DFT results

Task: estimate the r2SCAN+rVV10 result for the reaction [C5H14NSi]* + Zr(NMe2)4 → NMe2* + [C5H14NSi]Zr(NMe2)3* (Zr(NMe2)4 = tetrakis(dimethylamido)zirconium) at a full inhibitor layer of (dimethylamino)trimethylsilane (bound by SiMe3(NMe2) → SiC5H14N* + ½ H2; 2.0 per nm²) on bare W(110) (1.48 nm² cell).
Answer: reacting Zr-N distance at the transition state (shorter of two) 2.56 angstrom, transition-state Zr-N distance of the reacting pairs, longer of the two 2.99 angstrom and r‡(N–W) for the reacting atoms 2.20 angstrom